Computed values

At the r2SCAN meta-GGA level, Au3Zn4Ga (P4/mmm) shows a cell volume per atom of 15.7 Å^3/atom.